First-principles data

orthorhombic ordered Mg0.5Zn0.5O (space group No. 59) was studied in GGA-PBEsol, where its mean atomic volume equals 9.5 Å³/atom. Within HISS, monoclinic F1 O3 Se1 Y1(010) surface (space group No. 11) (3.5 Å film) is found to have a conduction band minimum below the vacuum level of 2.04 eV. Within PET-MAD-S 1.6 (machine-learned potential), orthorhombic Al3 La3 Si1 (space group No. 44) is found to have a B_0 of 54 GPa. Within GGA-PBEsol, the point defect Nb_Ti in rhombohedral Co3 Cu1 Ta1 Ti1 (space group No. 160) (1 in 4) is found to have an a-axis length of 4.746 angstrom, a cell length c of 11.33 angstrom, an average nearest-neighbor distance at the 16-coordinate dopant site of 2.798 angstrom and a volume change per atom of 0.500 %. Within BEEF-vdW, monoclinic Pd7 Sc3(100) surface (space group No. 12) (7.0 Å film) is found to have a workfunction of 3.84 eV. Within LDA, the point defect Mo_Nb in cubic Li3 Nb1 O4 (space group No. 217) (1 in 4) is found to have a theoretical largest gap near E_F of 3.168 eV and a theoretical E_gap (HOMO-LUMO) of 0.000 eV. Within HSE06, tetragonal ordered Ta0.8Nb0.2Mo(110) surface (space group No. 123) (9.0 Å film) is found to have a workfunction of 4.69 eV. Within SOGGA, a neutral Au vacancy (site 1 of 2) in Au2Cu4Sn5Bi (space group P3m1) (36-atom cell) is found to have a DOS near E_F (about ±0.4 eV) of 0.371 states/eV per atom. The (010) surface of BeGeN2 (space group Pna21) (14.8 Å film) was studied in GGA-PBEsol, where its conduction band minimum below the vacuum level equals 3.49 eV. cubic Fe1 Ga1 Mn1 V1 (space group No. 216) was studied in PET-OMat-S (machine-learned potential), where its mean atomic volume equals 12.0 Å³/atom. A neutral N interstitial in Zr6RhAs2 (space group P31m) (27-atom cell) was studied in r²SCAN, where its greatest distance moved by any host atom equals 0.296 angstrom. Within BEEF-vdW, rhombohedral ordered Cd0.75Zn0.25S(11-20) surface (space group No. 160) (6.0 Å film) is found to have an IP of 6.18 eV.